| compound | symmetry | system | method | result |
|---|---|---|---|---|
| CuCo4 | I4/m | - | BEEF-vdW | density of states within about 0.2 eV of the Fermi energy 0.903 states/eV per atom; DOS spin polarization near EF -66.66 %; maximum site-projected spin moment 1.610 μ_B |
| ScAgLiAl | F4̄3m, no. 216 | - | BEEF-vdW | density of states within about 0.2 eV of the Fermi energy 0.189 states/eV per atom; average Fermi velocity 3.102 10⁵ m/s; shear modulus (VRH average) 44.41 GPa; polycrystalline Young's modulus (Hill) 110.5 GPa; elastic stiffness c11 101.0 GPa; elastic stiffness c12 57.66 GPa |
| CrIr₂Co | Pmmn, no. 59 | - | PBEsol+SOC | density of states within about 0.2 eV of the Fermi energy 0.959 states/eV per atom |
| WIr₂ | C2/m, no. 12 | lattice fixed to that of WCo₂ | SCAN+rVV10 | density of states within about 0.2 eV of the Fermi energy 0.565 states/eV per atom |
| Hf₃Zr₂C₄N | R3m, no. 160 | - | PBEsol | density of states within about 0.2 eV of the Fermi energy 0.167 states/eV per atom |
| Sc₆MnZnN₂ | R32, no. 155 | - | HSE06 | density of states within about 0.2 eV of the Fermi energy 0.273 states/eV per atom; DOS spin polarization near EF -41.73 %; maximum site-projected spin moment 4.423 μ_B |
| TiAu₆In | C2/m, no. 12 | - | optB88-vdW | density of states within about 0.2 eV of the Fermi energy 0.370 states/eV per atom |
| TiNiPtCu | Pmmm | at 6 GPa | r2SCAN+SOC | density of states within about 0.2 eV of the Fermi energy 0.983 states/eV per atom; average Fermi velocity 2.183 10⁵ m/s |